Calculated properties

| Crystal | Symmetry | Case | Theory | Cubic forces at classical thermal displacements percent of harmonic | Four phonon percent of heat carrying phonons scattering | Tunnelling percent of conductivity |
|---|---|---|---|---|---|---|
| HfB12 | Fm-3m | at 600 K | DFT (r2SCAN) | 19 | 15 | 26 |